r2SCAN+rVV10 run on glassy GeS2, reaction S-S + NH3 → S-NH2 + H-S of one molecule with one S-S bond, at one 2.02 Å bond picked as typical, with the attacked S bonded to 1 S and 1 Ge, and the leaving S to 1 S and 1 Ge at an angle of 105° to the bond, with the molecule beside it, before it reacts (remark: a learned potential made the glass) finished: QTAIM charge of the attacked S center = -0.29 e, net atomic charge of the leaving S from Bader analysis = -0.30 e, Bader effective charge of the N atom originating from the molecule = -1.18 e, atoms-in-molecules (AIM) net charge of the transferred hydrogen = 0.40 e